DFT results

r2SCAN-D4//ωB97X-D3(BJ) predicts that the gas-phase dissociative ionization e⁻ + Co(CO)(NO)(SMe2) → Co(CO)(NO) + Me2S⁺ + 2 e⁻ (remark: not checked against measurements) has a thermochemical threshold energy at 0 K of 9.88 eV.